Simulation summary

Crystal & Symmetry & Case & Method & Remark & Result & measured \\
\hline
inverse perovskite Sr₃GeO & Pnma & at a pressure of 6 GPa & DFT (PBEsol) & doubtful & E_onset (α = 10 μm⁻¹) 0.588 eV; k at 589 nm 1.922 & - \\
monoclinic Si₂HCl₅ & P2₁/c & - & r2SCAN+D3(BJ) & - & volume 26.1 Å3/atom & - \\
triclinic Li₂SnI₄ & P1̄ & P1̄-ordered & DFT (PBEsol) & doubtful & harmonic mean of the directional hole effective masses 0.782 m₀ & - \\
dolomite CaMgC2O6 & R-3 & - & evGW0@r2SCAN & - & calculated VBM–CBM gap 9.20 eV & - \\
monoclinic Ba₄NiAu & C2/m & - & DFT (r2SCAN) & - & density ρ 4.726 g cm⁻³; mean nearest-neighbour distance 3.119 Å; cell length a 17.12 Å; b lattice parameter 4.603 Å; length of lattice vector c 8.068 Å; β (conventional cell) 117.1 degrees & - \\
trigonal Hf₃ZrC₂S₂ & P3̄m1 & - & PET-OMat-S (machine-learned potential) & - & Hill-averaged shear modulus GH 120.7 GPa; Hill-averaged Young's modulus 290.1 GPa; highest Gamma-point phonon wavenumber of the calculated cell 595.4 1/cm; energy relative to the P3m1 ordering -0.032 meV/atom; νH 0.202; longitudinal sound velocity vl (polycrystalline) 5.735 km/s & - \\
hexagonal cuprous chromite & P6₃/mmc & +1.5% biaxial strain in (0001), no Poisson relaxation & hybrid DFT (HSE06) & - & calculated VBM–CBM gap 3.02 eV & unstrained CuCrO2 (R-3m): band gap 3.2 eV \\
MgCdGe2O4 & Pmm2 & - & hybrid DFT (HSE06) & - & volume 14.9 Å3/atom & - \\
orthorhombic Y₄IrSe₃ & Cmmm & - & TM & doubtful: it includes the strain energy of another functional's geometry & E_form -1.56 eV/atom & - \\
tetragonal Ag₅Mn₂Sb & I4/mmm & fixed Pd₅Mn₂Sb cell & DFT (PBEsol) & - & net magnetization 0.00 μB per atom & - \\
orthorhombic Fe₁₄AlSn & Cmmm & biaxial ε∥ = -2%, (010) plane & CHGNet 0.3.0 (machine-learned potential) & - & total energy per atom referenced to zero strain 7.154 meV/atom; mean in-plane stress (negative in compression) -4.759 GPa & - \\
orthorhombic Nb₂SbO₇F & Cmmm & - & TASK & - & calculated minimum direct band gap 3.354 eV & - \\
K3GaP2 & C2/c & - & DFT (r2SCAN) & doubtful & harmonic mean of the directional hole effective masses 2.136 m₀ & - \\
tetragonal NbPt₂Al₃ & P4/mmm & - & DFT (PBEsol) & - & volume 15.0 Å3/atom & - \\
VCrFe4 & F-43m & - & DFT (PBEsol) & doubtful & E_form 0.02 eV/atom & - \\
YP5 & P21/m & +3% uniaxial strain along [100], other dimensions held & hybrid DFT (HSE06) & - & calculated VBM–CBM gap 0.71 eV & - \\